Crystal & Case & Functional & Remark & net Bader charge of the hafnium atom in the ground state [e] & Bader charge of Hf with the core hole (hole charge included) [e] & Peak-to-peak variation of the initial-state hafnium 4f7/2 shift among like atoms [eV] \\
\hline
hydroxylated (1̄11) surface of monoclinic HfO₂ with 2.3 terminal and 2.3 bridging OH groups per nm² & surface Hf atom (bonded to 6 O, and to N of the adsorbate; 1.5 Å below the adsorbate-free surface's top heavy atom; one of 2 alike) beside the adsorbed product of the step O-H* + Ta(NtBu)(NEt2)3 → O-Ta(NtBu)(NEt2)2* + HNEt2, coverage = 0.76/nm2 & r2SCAN on r2SCAN+rVV10 geometries & the product may have lower forms & 2.64 & 2.75 & 0.26 \\